Relaxed structures from a DFT study of interstitial Be at the As core of the 90° Shockley partial in BAs (F-43m)

They can include metastable forms and reference structures, such as a clean host or a free molecule. Learned potentials proposed many of the starting structures, and made any amorphous part.

The defect in the dipole's cell (As288B288Be), relaxed in r2SCAN:
577
Lattice="16.5858 -16.6472 0.0114 18.557 16.6472 -0.0169 0 0 13.5337" pbc="T T T"
As 17.336 -14.206 0.028
B 19.246 -13.497 0.026
As 13.289 -11.446 0.02
As 19.155 -11.427 0.018
B 15.241 -10.74 0.021
B 21.07 -10.708 0.011
As 9.282 -8.686 0.018
As 15.204 -8.658 0.015
As 21.035 -8.658 0.007
B 17.161 -7.967 0.014
As 17.176 -5.891 0.012
B 24.907 -5.301 0.014
B 7.26 -5.173 0.011
B 13.263 -5.177 0.009
B 19.137 -5.204 0.008
As 24.93 -3.275 0.019
As 7.193 -3.08 0.004
As 13.339 -3.089 0.01
As 19.214 -3.13 0.009
B 26.843 -2.593 0.04
B 3.222 -2.429 0.026
B 15.351 -2.415 0.009
B 21.179 -2.445 0
As 32.34 -0.372 0.006
As 15.564 -0.34 0.023
B 30.374 0.299 0.006
B 1 0.354 0.04
B 17.545 0.352 0.005
As 17.785 2.424 0.009
As 29.996 2.371 0.022
As 6.495 2.488 0.007
As 12.062 2.554 0.023
B 25.815 2.997 0.003
B 19.774 3.119 0.006
B 31.94 3.123 0.016
B 13.998 3.179 0.008
As 25.845 5.121 0.002
As 14.075 5.23 0.006
As 19.886 5.194 0.006
B 27.841 5.834 0.005
B 16.018 5.905 0.004
B 21.87 5.874 0.008
As 16.054 7.965 0.004
As 21.906 7.96 0.006
B 12.19 8.64 0.007
B 17.995 8.661 0.002
B 23.876 8.651 0.008
As 12.186 10.681 0.008
As 17.98 10.732 0.002
As 23.862 10.749 0.003
B 14.109 11.379 -0.005
B 19.918 11.432 0.003
As 19.845 13.509 0.005
B 15.954 14.185 -0.003
As 2.999 -0.339 0.069
B 6.747 0.393 0.079
B 11.602 0.571 0.297
B 9.951 0.565 0.993
As 9.328 2.542 1.526
B 10.282 -5.127 1.65
As 10.304 -3.008 1.591
B 7.365 5.966 1.642
As 14.419 -14.215 1.717
B 16.343 -13.501 1.718
As 16.242 -11.429 1.711
As 22.042 -11.398 1.693
B 12.261 -10.787 1.711
B 18.177 -10.732 1.708
As 12.238 -8.675 1.701
As 18.137 -8.661 1.704
As 23.931 -8.652 1.676
B 8.292 -7.968 1.709
B 14.213 -7.971 1.708
B 20.078 -7.965 1.7
B 25.876 -8.009 1.694
As 25.864 -5.984 1.698
As 14.228 -5.876 1.707
As 20.088 -5.902 1.7
As 8.292 -5.842 1.697
B 27.794 -5.336 1.73
B 16.21 -5.195 1.706
B 22.035 -5.224 1.693
As 27.84 -3.297 1.714
As 22.093 -3.158 1.694
As 4.249 -3.104 1.72
As 16.287 -3.115 1.709
B 29.767 -2.577 1.71
B 24.043 -2.501 1.697
B 6.204 -2.366 1.731
B 12.385 -2.354 1.683
B 18.274 -2.427 1.702
As 29.591 -0.521 1.716
As 18.451 -0.351 1.702
As 24.152 -0.413 1.686
B 20.435 0.344 1.682
B 33.25 0.346 1.702
B 14.688 0.366 1.726
As 26.741 2.302 1.735
As 14.895 2.442 1.702
As 20.726 2.411 1.695
As 3.646 2.454 1.71
B 28.888 2.965 1.709
B 16.857 3.127 1.701
B 22.767 3.076 1.693
B 5.522 3.194 1.689
B 11.178 3.307 1.684
As 28.832 5.108 1.7
As 16.962 5.199 1.697
As 22.853 5.165 1.697
As 11.204 5.311 1.69
B 24.859 5.824 1.708
B 13.141 5.938 1.694
B 18.925 5.892 1.697
As 24.879 7.948 1.699
As 13.16 7.975 1.698
As 18.966 7.968 1.696
B 15.092 8.658 1.695
B 20.925 8.662 1.696
As 15.079 10.712 1.695
As 20.913 10.746 1.696
B 17 11.422 1.694
B 22.867 11.455 1.696
As 16.931 13.49 1.693
B 18.841 14.201 1.695
As 18.632 16.292 1.702
As 12.725 -0.283 1.768
B 26.129 0.299 1.828
B 3.972 0.375 1.772
Be 27.568 -0.971 1.867
As 6.039 -0.267 1.87
As 9.846 -0.238 3.028
B 8.352 3.278 3.249
B 9.406 -2.3 3.291
As 8.332 5.3 3.312
As 17.341 -14.203 3.41
B 19.25 -13.49 3.41
As 13.294 -11.447 3.401
As 19.157 -11.424 3.4
B 15.245 -10.74 3.401
B 21.076 -10.719 3.392
As 9.281 -8.687 3.398
As 15.207 -8.66 3.397
As 21.041 -8.662 3.389
B 11.252 -7.957 3.388
B 17.163 -7.969 3.396
B 22.973 -7.977 3.374
As 17.178 -5.894 3.394
As 22.973 -5.935 3.382
As 11.257 -5.837 3.37
B 24.919 -5.303 3.383
B 13.252 -5.161 3.399
B 19.138 -5.204 3.392
B 7.311 -5.113 3.398
As 24.933 -3.277 3.374
As 30.672 -3.221 3.418
As 13.306 -3.065 3.408
As 19.212 -3.134 3.39
As 7.3 -2.975 3.394
B 3.206 -2.433 3.404
B 15.335 -2.408 3.406
B 21.175 -2.448 3.386
As 21.315 -0.373 3.377
As 32.37 -0.369 3.409
As 2.981 -0.341 3.42
As 15.54 -0.333 3.444
B 23.266 0.302 3.369
B 30.408 0.306 3.389
B 1.007 0.357 3.401
B 11.788 0.396 3.443
B 17.542 0.354 3.415
As 17.788 2.426 3.395
As 23.704 2.359 3.411
As 30.003 2.372 3.389
As 12.025 2.482 3.372
As 6.472 2.557 3.396
B 13.973 3.144 3.39
B 19.779 3.119 3.388
B 31.947 3.124 3.386
As 25.844 5.117 3.422
As 14.063 5.21 3.386
As 19.89 5.197 3.387
B 27.842 5.831 3.395
B 16.011 5.892 3.388
B 21.876 5.879 3.386
B 10.252 5.97 3.375
As 10.253 7.993 3.384
As 16.049 7.955 3.386
As 21.914 7.971 3.385
B 12.194 8.644 3.39
B 17.991 8.655 3.387
B 23.891 8.67 3.387
As 12.194 10.679 3.407
As 17.977 10.727 3.386
As 23.889 10.783 3.383
B 14.117 11.378 3.398
B 19.913 11.428 3.386
As 19.838 13.503 3.386
B 15.966 14.184 3.392
B 26.843 -2.547 3.452
B 25.817 2.99 3.451
B 6.928 0.562 3.696
As 26.484 -0.54 3.815
B 8.571 0.557 4.403
As 9.19 2.522 4.927
As 10.291 -3.008 5.042
As 24.157 -0.554 4.968
B 7.374 5.958 5.029
As 14.414 -14.217 5.103
B 16.342 -13.503 5.103
As 16.241 -11.43 5.096
As 22.041 -11.387 5.092
B 12.289 -10.749 5.091
B 18.177 -10.733 5.093
As 12.255 -8.655 5.081
As 18.136 -8.663 5.088
As 23.939 -8.648 5.063
B 8.29 -7.971 5.09
B 14.223 -7.96 5.087
B 20.077 -7.97 5.082
B 25.875 -7.98 5.081
As 14.237 -5.874 5.085
As 20.085 -5.91 5.082
As 25.875 -5.947 5.087
As 8.291 -5.848 5.086
B 27.809 -5.289 5.1
B 16.217 -5.194 5.086
B 22.031 -5.24 5.074
B 10.276 -5.128 5.067
As 27.814 -3.253 5.117
As 22.078 -3.192 5.073
As 4.229 -3.122 5.088
As 16.299 -3.118 5.088
B 24.028 -2.569 5.068
B 29.684 -2.501 5.084
B 6.163 -2.37 5.085
B 18.286 -2.426 5.084
B 12.337 -2.348 5.122
As 18.475 -0.351 5.095
As 29.535 -0.406 5.068
B 20.45 0.349 5.079
B 33.287 0.349 5.089
B 3.853 0.372 5.127
B 14.57 0.373 5.148
As 14.88 2.442 5.092
As 20.721 2.419 5.083
As 26.999 2.353 5.144
As 3.643 2.461 5.092
B 16.853 3.123 5.085
B 22.742 3.098 5.082
B 28.974 3.085 5.095
B 5.526 3.215 5.093
B 11.128 3.178 5.059
As 11.176 5.237 5.061
As 16.96 5.198 5.081
As 22.845 5.181 5.081
As 28.887 5.172 5.083
B 13.12 5.904 5.076
B 18.925 5.888 5.08
B 24.846 5.853 5.09
As 13.149 7.954 5.08
As 18.965 7.964 5.079
As 24.873 7.961 5.081
B 15.089 8.637 5.079
B 20.924 8.656 5.079
As 15.082 10.689 5.081
As 20.909 10.738 5.077
B 17.001 11.415 5.08
B 22.86 11.442 5.076
As 16.942 13.487 5.081
B 18.854 14.2 5.083
As 18.671 16.296 5.091
As 5.804 -0.287 5.176
As 12.492 -0.259 5.243
B 27.579 0.319 5.291
As 8.678 -0.267 6.407
B 9.138 -2.329 6.666
As 21.398 -0.377 6.738
B 23.436 0.315 6.723
B 30.428 0.301 6.749
As 23.743 2.377 6.745
B 8.348 3.258 6.66
As 8.324 5.286 6.715
B 10.25 5.951 6.749
As 17.342 -14.204 6.799
B 19.251 -13.493 6.795
As 13.294 -11.442 6.787
As 19.16 -11.422 6.785
B 15.245 -10.737 6.788
B 21.075 -10.701 6.778
As 9.284 -8.681 6.783
As 15.206 -8.656 6.782
As 21.044 -8.648 6.775
B 11.258 -7.965 6.769
B 17.164 -7.965 6.781
B 22.98 -7.961 6.758
As 11.272 -5.857 6.752
As 17.179 -5.89 6.78
As 22.988 -5.913 6.767
B 24.933 -5.255 6.779
B 7.26 -5.172 6.777
B 13.264 -5.176 6.776
B 19.142 -5.202 6.775
As 24.969 -3.206 6.786
As 30.655 -3.22 6.764
As 7.193 -3.079 6.771
As 13.34 -3.089 6.777
As 19.221 -3.129 6.775
B 26.911 -2.575 6.832
B 3.225 -2.429 6.797
B 15.353 -2.414 6.778
B 21.194 -2.447 6.767
As 32.378 -0.374 6.77
As 3.008 -0.337 6.845
As 15.567 -0.34 6.793
B 1.018 0.356 6.819
B 6.747 0.394 6.847
B 17.551 0.353 6.777
As 17.787 2.425 6.777
As 30.01 2.374 6.789
As 6.495 2.489 6.774
As 12.062 2.554 6.79
B 25.824 3.02 6.781
B 19.777 3.118 6.775
B 31.95 3.128 6.784
B 13.997 3.181 6.775
As 25.848 5.135 6.771
As 14.075 5.231 6.773
As 19.887 5.194 6.774
B 27.844 5.842 6.769
B 16.019 5.905 6.773
B 21.871 5.875 6.775
As 10.252 7.982 6.755
As 16.054 7.964 6.773
As 21.906 7.961 6.773
B 12.191 8.643 6.769
B 17.995 8.66 6.771
B 23.876 8.653 6.774
As 12.186 10.682 6.779
As 17.982 10.73 6.772
As 23.862 10.75 6.77
B 14.109 11.377 6.76
B 19.919 11.431 6.772
As 19.848 13.507 6.776
B 15.955 14.181 6.766
As 27.213 -0.58 7.105
B 11.601 0.571 7.064
B 9.95 0.566 7.76
As 29.495 -0.547 8.344
As 9.328 2.542 8.293
As 23.933 -8.647 8.443
B 10.282 -5.125 8.417
As 10.304 -3.007 8.358
As 24.225 -0.402 8.449
B 7.366 5.97 8.409
As 14.419 -14.214 8.486
B 16.344 -13.5 8.486
As 16.243 -11.428 8.478
As 22.044 -11.396 8.46
B 12.261 -10.783 8.476
B 18.178 -10.73 8.475
As 12.239 -8.672 8.467
As 18.14 -8.658 8.471
B 8.293 -7.965 8.475
B 14.214 -7.969 8.474
B 20.081 -7.961 8.467
B 25.875 -7.999 8.458
As 25.874 -5.97 8.465
As 14.23 -5.875 8.474
As 20.095 -5.897 8.466
As 8.293 -5.84 8.464
B 27.807 -5.32 8.497
B 16.212 -5.194 8.473
B 22.044 -5.215 8.46
As 27.81 -3.299 8.523
As 4.251 -3.105 8.489
As 16.292 -3.114 8.476
As 22.113 -3.148 8.462
B 29.709 -2.575 8.46
B 24.065 -2.485 8.471
B 6.205 -2.366 8.499
B 12.386 -2.354 8.45
B 18.283 -2.426 8.469
As 18.473 -0.353 8.465
As 12.725 -0.283 8.534
B 20.475 0.343 8.451
B 33.247 0.347 8.47
B 3.977 0.376 8.545
B 14.688 0.367 8.493
As 26.739 2.321 8.511
As 14.895 2.443 8.469
As 20.739 2.412 8.46
As 3.648 2.455 8.479
B 28.88 2.979 8.47
B 16.857 3.128 8.469
B 22.777 3.077 8.462
B 5.523 3.196 8.457
B 11.177 3.308 8.45
As 28.833 5.117 8.462
As 16.962 5.199 8.464
As 22.857 5.168 8.463
As 11.204 5.311 8.456
B 24.859 5.836 8.474
B 13.14 5.941 8.461
B 18.925 5.892 8.464
As 13.158 7.978 8.464
As 18.966 7.967 8.464
As 24.878 7.954 8.465
B 15.09 8.66 8.463
B 20.925 8.662 8.463
As 15.075 10.714 8.464
As 20.914 10.745 8.464
B 16.997 11.42 8.462
B 22.868 11.455 8.464
As 16.926 13.487 8.46
B 18.838 14.2 8.464
As 18.632 16.292 8.476
As 6.042 -0.266 8.64
B 26.192 0.297 8.607
As 9.845 -0.237 9.795
B 8.352 3.278 10.015
B 22.971 -7.977 10.141
As 22.972 -5.936 10.15
As 11.258 -5.836 10.137
B 24.913 -5.304 10.15
B 9.406 -2.299 10.058
As 32.294 -0.381 10.128
B 23.324 0.299 10.138
B 30.264 0.305 10.124
As 29.977 2.379 10.149
As 12.024 2.483 10.138
B 31.934 3.117 10.15
As 8.332 5.3 10.078
B 10.251 5.97 10.14
As 10.251 7.994 10.148
As 17.339 -14.204 10.178
B 19.248 -13.491 10.178
As 13.287 -11.45 10.167
As 19.156 -11.425 10.167
B 15.241 -10.744 10.167
B 21.075 -10.719 10.159
As 9.282 -8.684 10.164
As 15.205 -8.662 10.164
As 21.04 -8.663 10.156
B 11.252 -7.955 10.154
B 17.163 -7.969 10.162
As 17.18 -5.893 10.161
B 13.252 -5.16 10.166
B 19.141 -5.202 10.157
B 7.312 -5.113 10.166
As 24.935 -3.279 10.156
As 30.641 -3.203 10.177
As 13.307 -3.065 10.174
As 19.222 -3.13 10.158
As 7.301 -2.975 10.162
B 26.844 -2.586 10.211
B 3.204 -2.434 10.172
B 15.337 -2.407 10.171
B 21.186 -2.443 10.153
As 21.358 -0.369 10.153
As 2.979 -0.341 10.19
As 15.544 -0.333 10.206
B 1.001 0.356 10.172
B 11.787 0.396 10.209
B 17.55 0.354 10.177
As 17.791 2.426 10.159
As 23.716 2.361 10.18
As 6.473 2.557 10.163
B 25.813 3.016 10.216
B 13.973 3.145 10.157
B 19.782 3.117 10.152
As 25.843 5.13 10.186
As 14.062 5.212 10.152
As 19.891 5.196 10.153
B 27.842 5.837 10.16
B 16.01 5.893 10.154
B 21.877 5.879 10.153
As 16.047 7.957 10.153
As 21.915 7.971 10.152
B 12.193 8.643 10.16
B 17.99 8.656 10.154
B 23.892 8.671 10.155
As 12.187 10.675 10.173
As 17.975 10.727 10.153
As 23.89 10.783 10.151
B 14.102 11.389 10.162
B 19.912 11.427 10.154
As 19.836 13.502 10.152
B 15.944 14.183 10.15
As 26.584 -0.574 10.408
B 6.929 0.562 10.463
B 8.572 0.557 11.171
As 9.191 2.522 11.694
As 12.254 -8.656 11.847
As 23.935 -8.654 11.829
B 20.073 -7.972 11.849
B 25.872 -7.988 11.847
As 20.083 -5.911 11.849
B 22.026 -5.24 11.842
B 10.276 -5.128 11.834
As 22.079 -3.187 11.846
As 10.292 -3.008 11.808
B 24.024 -2.573 11.844
B 18.285 -2.426 11.849
As 24.221 -0.55 11.777
B 20.448 0.348 11.84
B 33.222 0.346 11.839
As 20.72 2.418 11.848
B 16.853 3.123 11.849
B 22.74 3.096 11.847
B 11.128 3.178 11.825
As 11.176 5.237 11.827
As 16.961 5.197 11.847
As 22.845 5.179 11.848
As 28.883 5.173 11.849
B 13.12 5.903 11.845
B 18.925 5.888 11.845
B 7.372 5.954 11.795
As 13.147 7.954 11.847
As 18.965 7.964 11.845
As 24.873 7.961 11.85
B 15.085 8.641 11.844
B 20.924 8.655 11.845
As 15.076 10.695 11.843
As 20.909 10.738 11.843
B 16.996 11.419 11.844
B 22.86 11.441 11.843
As 16.932 13.492 11.842
B 18.845 14.201 11.844
As 18.636 16.292 11.842
As 14.398 -14.218 11.865
B 16.332 -13.508 11.868
As 16.236 -11.434 11.862
As 22.04 -11.39 11.858
B 12.285 -10.751 11.858
B 18.172 -10.736 11.859
As 18.133 -8.666 11.855
B 8.29 -7.972 11.858
B 14.222 -7.961 11.854
As 25.866 -5.96 11.853
As 14.237 -5.874 11.851
As 8.292 -5.848 11.854
B 27.8 -5.297 11.873
B 16.217 -5.194 11.852
As 27.792 -3.263 11.884
As 4.229 -3.123 11.854
As 16.3 -3.118 11.853
B 29.658 -2.501 11.862
B 6.163 -2.37 11.851
B 12.337 -2.348 11.888
As 18.477 -0.351 11.855
As 29.467 -0.415 11.859
As 5.804 -0.287 11.942
B 27.55 0.323 11.924
B 3.853 0.371 11.892
B 14.571 0.373 11.912
As 14.88 2.442 11.857
As 26.99 2.355 11.879
As 3.642 2.46 11.859
B 28.961 3.088 11.859
B 5.525 3.213 11.859
B 24.845 5.853 11.858
As 12.493 -0.259 12.008
As 8.678 -0.267 13.174
B 9.138 -2.33 13.433
B 8.348 3.257 13.427
B 11.256 -7.968 13.537
B 22.968 -7.977 13.524
As 11.271 -5.859 13.519
As 22.968 -5.938 13.533
As 30.66 -3.219 13.527
As 26.536 -0.554 13.463
As 21.363 -0.371 13.516
B 23.356 0.301 13.482
As 23.72 2.361 13.513
As 8.323 5.284 13.482
B 10.25 5.948 13.516
As 10.251 7.978 13.521
